Computed values

At the r2SCAN level, Gd5O4(TeO3)2Br3 [C2/m] shows a CBM effective mass of 1.40 mₑ.
According to r2SCAN, YAg5Cl8 [I-4] has a CBM effective mass of 0.34 mₑ.
According to r2SCAN+U+rVV10, Cs3NaCr2Br9 [P-3m1] has a CBM effective mass of 0.50 mₑ.
According to r2SCAN+rVV10, C30H24Cl2CuN4O2 [P-1] has a CBM effective mass of 8.10 mₑ.
According to r2SCAN+U+rVV10, MnH10As4O16 [P-1] has a CBM effective mass of 0.51 mₑ.
At the r2SCAN level, glaserite-type Tl2MoO4 [P-3m1] shows a CBM effective mass of 2.10 mₑ.
At the r2SCAN+rVV10 level, CsInBrCl [R3m] shows a CBM effective mass of 0.43 mₑ.
At the r2SCAN level, La5O4F7 [C2] shows a CBM effective mass of 5.60 mₑ.
At the r2SCAN+rVV10 level, PrIn2Cl5 [Pnma] shows a CBM effective mass of 0.90 mₑ.
At the r2SCAN+rVV10 level, cubic caesium germanium bromide [Pm-3m] shows a CBM effective mass of 0.24 mₑ.
According to r2SCAN+U, K2UCl6 [P-1] has a CBM effective mass of 31.00 mₑ.
At the r2SCAN+rVV10 level, CuAs4S3Cl [Pbcm] shows a CBM effective mass of 0.85 mₑ.
At the r2SCAN level, pyrargyrite silver orthothioantimonite shows a CBM effective mass of 0.45 mₑ.
At the r2SCAN+U level, KV3O7 [C2/m] shows a CBM effective mass of 7.30 mₑ.
At the r2SCAN+rVV10 level, bobierrite (Mg3(PO4)2·8H2O) shows a CBM effective mass of 0.55 mₑ.
According to r2SCAN+rVV10, Ba3TeS2 [P-3m1] has a CBM effective mass of 0.43 mₑ.
At the r2SCAN level, Rb2LiAsO4 [Cmc21] shows a CBM effective mass of 0.47 mₑ.
At the r2SCAN level, KNaSnF6 [P312] shows a CBM effective mass of 0.76 mₑ.
According to r2SCAN, SnF3 [C2/c] has a CBM effective mass of 0.96 mₑ.
According to r2SCAN, andalusite (Al2SiO5) has a CBM effective mass of 0.47 mₑ.
At the r2SCAN+rVV10 level, antiperovskite rubidium auride oxide shows a CBM effective mass of 0.38 mₑ.
According to r2SCAN, Bi2GeO5 [Cmc21] has a CBM effective mass of 0.56 mₑ.
At the r2SCAN level, Eu(SO4)(OH) [P21/c] shows a CBM effective mass of 30.00 mₑ.
At the r2SCAN level, NaBaAgH4 [P3m1] shows a CBM effective mass of 1.00 mₑ.
According to r2SCAN, CuInZrSe3 [Cmcm] has a CBM effective mass of 0.64 mₑ.
According to r2SCAN+rVV10, C6H5Cl2NO [P21/c] has a CBM effective mass of 2.50 mₑ.
At the r2SCAN level, Y2ReO5 [I4/m] shows a CBM effective mass of 1.10 mₑ.
According to r2SCAN+U, Ba3Co2O8 [R-3m] has a CBM effective mass of 2.70 mₑ.
At the r2SCAN level, RbSb2(C2O4)F5 [P212121] shows a CBM effective mass of 10.00 mₑ.
According to r2SCAN+rVV10, RbCuMgS2 [Cmme] has a CBM effective mass of 0.45 mₑ.
At the r2SCAN level, CuZn(SeO3)2 [P21/c] shows a CBM effective mass of 6.90 mₑ.
According to r2SCAN+rVV10, Cs2Th2S5 [Cmce] has a CBM effective mass of 0.77 mₑ.